Simulation summary

Q: What does RPBE//r²SCAN+rVV10 give for the etch step (*Ge)(*GeH)GeF2 + HF(g) → (*Ge)GeF3 + *GeH2 (HF breaking the Ge-Ge chain bond; once the site has reacted with 1 HF) on H-terminated Ge(110) (one H per surface Ge atom) (1.36 nm² cell) (remark: not checked against measurements)?
A: The energy change on adsorption of the intact reactant (negative if bound) is -0.16 eV and the reaction energy ΔE_r (product relative to isolated reactants) is 0.61 eV.

Q: What does ωB97X-D3(BJ) give for gaseous MoCl2I⁺ (triplet, cation of: dichloroiodomolybdenum)?
A: The harmonic wave number ν̃ of vibration 1 of 6 in order of increasing energy is 13 cm-1, the harmonic wave number ν̃ of vibration 2 of 6 in order of increasing energy is 72 cm-1, the harmonic wave number ν̃ of vibration 3 of 6 in order of increasing energy is 108 cm-1, the harmonic wave number ν̃ of vibration 4 of 6 in order of increasing energy is 300 cm-1, the harmonic wave number ν̃ of vibration 5 of 6 in order of increasing energy is 476 cm-1 and the harmonic wave number ν̃ of vibration 6 of 6 in order of increasing energy is 508 cm-1.

Task: estimate the PBEsol on r²SCAN geometries result for S on Te's site at the intrinsic stacking fault on (111) in cadmium(II) telluride (CdTe) in No. 216 (charge 0) (remark: not checked against measurements).
Answer: segregation energy at the site closest to the fault plane (negative = bound) 0.000 eV and ΔE_seg (most favorable site near the fault, negative = segregation favored) -0.002 eV

Q: What does HSE06 on r²SCAN+rVV10 geometries give for wurtzite GaN with Y on 41.7% of the cation sites (stress-free, one quasi-random Ga28Y20N48 cell, lowest unconstrained path found for polarization reversal in 48 formula units) (remark: not checked against measurements)?
A: The transition-state energy for polarization switching, relative to the initial polar state is 41.9 meV per formula unit.